Simulation summary

Compound; Space group; System; Method; Remark; E_surf [J m-2]
MgAuP; P3m1; (11-20) surface, 8.2 Å film; r2SCAN; doubtful: it includes the strain energy of another functional's geometry; 0.7
intermetallic Pt3Cu; P4/mmm; (110)-oriented surface, thickness t = 9.7 Å; MEAM (force field); -; 2.1
PtSnS (platinum tin sulfide); Pca2_1; (100)-oriented surface, thickness t = 12.2 Å; MS0; doubtful: it includes the strain energy of another functional's geometry; 1.1
intermetallic CaLaInGa; F-43m; (110)-oriented surface, thickness t = 5.3 Å; r2SCAN; -; 0.8
ordered Cd0.2Zn0.8Se0.4Te0.6; R3m; (11-20)-oriented surface, thickness t = 8.4 Å; Stillinger-Weber (force field); -; 0.7
HfTi4N5; I4/mmm; (110) surface, 4.3 Å film; r2SCAN; -; 1.5
Rb2TeBr6; I4/m; (101)-oriented surface, thickness t = 18.6 Å; MACE-MPA-0+D3(BJ) (machine-learned potential); -; 0.1
intermetallic Nb8Ir; I4/mmm; (100)-oriented surface, thickness t = 19.4 Å; r2SCAN+SOC; -; 2.9
IrO3 (iridium oxide); R-3c; (11-20)-oriented surface, thickness t = 9.6 Å; PBEsol; -; 1.0
intermetallic Nb6MoRu; I4/mmm; (100)-oriented surface, thickness t = 11.3 Å; HSE06; doubtful: it includes the strain energy of another functional's geometry; 2.7
intermetallic Ce2Ru2Al; Cmce; (010)-oriented surface, thickness t = 9.9 Å; MACE-MPA-0 (machine-learned potential); -; 1.1
CaAu3Sn3; P21/m; (110) surface, 8.0 Å film; HSE03; doubtful: it includes the strain energy of another functional's geometry; 0.5
intermetallic AuZn5; P2_1/m; (010)-oriented surface, thickness t = 12.0 Å; AM05; doubtful: it includes the strain energy of another functional's geometry; 1.5
Cu6Zn; R-3; (10-11) surface, 12.7 Å film; WC; doubtful: it includes the strain energy of another functional's geometry; 1.9
intermetallic ZrTi2Nb6; C2/m; (001)-oriented surface, thickness t = 14.0 Å; PBEsol; -; 2.2
intermetallic CaAu4Ag2; I4/mmm; (101)-oriented surface, thickness t = 12.8 Å; PET-OMat-S (machine-learned potential); -; 0.7